amorphous SiO2 with 4.1 OH/nm², reaction [C6H14Si]H* + RuO4 → [C6H14Si]ORuO2(OH)* at a full inhibitor layer of butyl(dimethylamino)dimethylsilane (bound by SiMe2(nBu)(NMe2) + H* → SiC6H15* + C2H7N; 2.1 per nm²), lateral cell area: 1.45 nm²; r²SCAN+rVV10 (remark: one patch of a glass that a learned potential made; the slab has a lower form); Bader charge on the reacting C atom in the transition state: -0.07 e; Bader charge on the reacting H atom in the transition state: 0.39 e
bare TiN(100), reaction BuSH → SH* + C4H9* (BuSH = butanethiol), 1.16 nm² cell; r²SCAN+rVV10; Bader charge on the reacting C atom in the transition state: -0.04 e; Bader charge on the reacting S atom in the transition state: -0.39 e